With HSE06 hybrid DFT, we obtain for an O vacancy with added 2 H near the interface of SiO2 on the polar faces of GaN (1.4 Å into the amorphous SiO2 from interface 2, the N face, (000-1), of GaN against SiO2) (remark: one site in one model; includes a wider rearrangement of the stack; this method missed its lab check) an Et − Ev (+2/0), GaN of 2.44 eV.

Calculations on Ga on Si's site near the interface of Si3N4 on the polar faces of GaN (5.6 Å into the amorphous Si3N4 from interface 1, the Ga face, (0001), of GaN against Si3N4, at a site bonded to 4 N) with HISS (remark: one site in one model; a metastable level in HSE06; includes a wider rearrangement of the stack; involves a charge at which the stack's own anions bond to each other; its depth differs with its charge; the same calculation in HSE06 missed its lab check) yield an Et − Ev (+1/0), GaN of 1.97 eV.

With r2SCAN meta-GGA, we obtain for C on N's site with added H near the interface of Al2O3 on GaN(0001) (at a depth of 6.1 Å in GaN, measured from interface 2 between its N face (000-1) and Al₂O₃) (remark: one site in one model; one charge is only metastable; the passivant doesn't stay bonded at the defect; the same calculation in HSE06 missed its lab check) an Et − Ev (+1/0), GaN of -0.68 eV.